Calculated properties

A surface Ti atom (bonded to 8 Si, and to Cl and W of the adsorbate; level with the adsorbate-free surface's top heavy atom; one of 2 alike) beside intact adsorbed WCl5 on bare C54-TiSi2(001) (coverage 0.64 per nm²) was studied in r2SCAN+rVV10 (remark: the thin slab distorts; the surface is metastable, as it has a lower form; at best metastable, as a reacted form is lower), where its minimum bond distance r$_{min}$(Ti–Si) equals 2.57 Å, its largest bond length d(Ti–Si) equals 2.84 Å, its length of the Ti-Cl bond to the adsorbed species equals 2.35 Å and its length of the Ti-W bond to the adsorbed species equals 3.09 Å.
Sn on C's site next to a vacancy of C in C (space group Fd-3m) (charge -1, spin 1/2, about C2h symmetry, nucleus: C with 3 C at 1.51 Å and 1 Sn at 2.08 Å, 2.84 Å from the atom with the most spin, mean of 2 alike) was studied in HSE06, where its carbon-13 contact hyperfine coupling equals -10.1 MHz, its b(¹³C) (where A∥ = a + 2b) equals -1.01 MHz, its atomic spin population (Voronoi partitioning) equals -0.010 electrons, its s-orbital spin population in the atom's PAW sphere equals -0.001 electrons and its l = 1 component of the spin population in the atom's PAW sphere equals -0.006 electrons.
Within rev-vdW-DF2, the reaction Al(CH3CH(CH2)CH3)2(CH3)* → Al(CH3CH(CH2)CH3)2* + CH3* on Al-terminated D023-ZrAl3(110) (remark: this method missed its lab check) is found to have an activation energy from the adsorbed reactant of 0.02 eV and an apparent activation barrier, referenced to the gas-phase reactant of -1.42 eV.
Within rev-vdW-DF2 + harmonic transition-state theory, H diffusing outward at the hexagonal MoSi$_2$(10$\bar{1}$1) surface with Si termination (1.4 at./nm² of H, subsurface-to-surface migration between the most stable sites, starting depth up to 2.15 Å, not corrected for tunneling) (remark: not checked against measurements; almost no barrier, so only a formal rate) is found to have a decimal logarithm of the rate constant k in reciprocal seconds at 200 °C of 13.0, a decimal logarithm of the rate constant k in reciprocal seconds at 300 °C of 13.1 and a decimal logarithm of the rate constant k in reciprocal seconds at 400 °C of 13.1.
the surface step HCl_ads → Cl_ads + H_ads on CoSi$_2$(111) (Si-terminated) with 5.4 N per nm² preadsorbed (slab cell with a surface area of 1.12 nm²) was studied in harmonic transition-state theory on optB88-vdW//rev-vdW-DF2 (remark: the same calculation in rev-vdW-DF2 missed its lab check on clean surfaces' barriers; the surface itself rearranges; counts from the reactant's rearranged layer; may include a further rebuilding of the surface; the layer is metastable), where its decadic logarithm of the reactive sticking coefficient at 300 °C in the absence of blocking by the layer equals -1.1.
An O atom (bonded to 1 In and 2 Ga; to 2 In and 2 Ga without the defect; 3.34 Å from the defect) at an O vacancy holding one H (charge -1; as H on metal; the missing O was bonded to 1 In and 2 Ga; nearest metals Ga at 1.7 Å, Ga at 2.1 Å, Ga at 2.5 Å, In at 3.2 Å and In at 3.4 Å) in amorphous In-Ga-Zn oxide (In:Ga:Zn = 1:2:1) was studied in HSE06 on r2SCAN geometries (remark: such values missed their lab check; a learned potential made the glass; metals trap two of the electrons, and in HSE06 such forms are almost never as stable as charge +1; includes a lasting rearrangement of the glass), where its ¹⁷O QCC (C_Q) equals 4.88 MHz.
Fe on Al's site in wurtzite AlN (space group P63mc) (charge 0, spin 5/2, about C3v symmetry, nucleus: Al with 4 N at 1.88 to 1.90 Å, 3.09 Å from the atom with the most spin, mean of 3 alike) was studied in HSE06 (remark: the isotropic part lacks core polarization), where its ²⁷Al principal hyperfine constant A$_{ii}$ (smallest in magnitude) equals 0.75 MHz, its intermediate-magnitude principal value of the ²⁷Al hyperfine tensor equals 1.20 MHz and its largest-magnitude principal value of the ²⁷Al hyperfine tensor equals 3.04 MHz.
the gas-phase formation of W(NH$_2$)$_4$Cl and HCl from W(NH$_2$)$_3$Cl$_2$ and NH$_3$ by protonolysis was studied in ωB97X-D3(BJ), where its W-N bond length in the first product (bond formed by the reaction) equals 1.95 Å, its MBO of the newly formed W–N bond in product 1 equals 1.19, its Hirshfeld partial charge on the W atom of the first product equals 0.63 e, its H-Cl bond length in the second product (bond formed by the reaction) equals 1.28 Å and its second-product Mayer bond order for the newly created H–Cl bond equals 0.99.
The etch step (*NH)SiF2(CH3) + HF(g) + H2O(g) → *NH2 + H2O(g) + SiF3(CH3)(g) (HF breaking the last Si-N back bond, with H2O as the proton's relay) on hydroxylated α-cristobalite SiO$_2$(101) (4.9 OH/nm², single silanols) (A$_{cell}$ = 1.63 nm²) was studied in HSE06-D3(BJ)//r2SCAN+rVV10 with a ωB97M-V cluster correction (remark: not checked against measurements), where its energy change on co-adsorbing the two unreacted molecules (negative means bound) equals -1.26 eV, its reaction energy ΔE$_r$ (free reactants → free products) equals -0.47 eV, its adsorbed product complex energy with respect to the isolated reactants equals -1.31 eV and its total desorption energy of the two gaseous products equals 0.84 eV.
Within r2SCAN+rVV10, the band of the O-H stretch of hydrogen-bonded OH bonded to two Zr (2 modes per cell) at the reacting site before the step O-H* + HfCl4 → O-HfCl3* + HCl on hydroxylated monoclinic ZrO2(001), with 7.5 bridging OH per nm² (1.1 nm² cell) (remark: such values missed their lab check in r2SCAN+rVV10; rough for a hydrogen-bonded group) is found to have a Morse-corrected vibrational frequency of 3329 cm^-1.
The 11 O atoms (those within 4 Å of the defect) at an O vacancy (charge +2; the missing O was bonded to 1 In and 3 Zn; nearest metals Zn at 2.3 Å, In at 2.3 Å, Zn at 2.6 Å, Zn at 2.7 Å and Zn at 2.7 Å) in amorphous indium-zinc oxide (1:3 In:Zn) was studied in r2SCAN (remark: not checked against measurements; a learned potential made the glass; without the cell's charged background, about 0.2 eV higher per unit of positive charge), where its initial-state contribution to the mean oxygen 1s binding-energy shift from the same atoms in the absence of the defect equals 0.24 eV.
Within r2SCAN+rVV10//rev-vdW-DF2, the Al(CH$_3$)/RhAl(110) adsorption system (Al/Rh-terminated, 15.8 Al/nm² preadsorbed) (slab cell with a surface area of 1.01 nm²) (remark: the same calculation in rev-vdW-DF2 missed its lab check on clean surfaces; the surface itself rearranges) is found to have a formation energy E$_f$ with respect to solid aluminum and gaseous CH$_4$ and H$_2$ of 0.53 eV and a change in adsorption energy relative to the clean surface (positive = weaker binding) of 1.54 eV.